DFT results

We ran BEEF-vdW on Pt₅CuIn₄ (Pmm2, No. 25) and found that its energy of formation is -0.4 eV/atom.
When Mn₁₁Pd₂₁ (P4/mmm, No. 123) is calculated with r²SCAN, the largest atomic moment is 4.26 μB, the magnetisation is 0.52 T, the size of the spin polarisation at Fermi level is 16 % and the lead of parallel spins over the best other order is -91 meV per magnetic atom. In experiments on Mn11Pd21 (P4/mmm), the ordered moment is 4 μB (for Mn, neutron diffraction).
When Mg₇Mo₂O₁₀ (C2/m, No. 12) is calculated with r2SCAN+U, the density is 4.42 g/cm³ and the energy above competing phases is 108 meV/atom.
When A15 Nb₃Ir (reaction: uptake_H2) is calculated with RPA, on the same equation, the energy given off on taking up H2 by the RPA is 0.34 eV per molecule.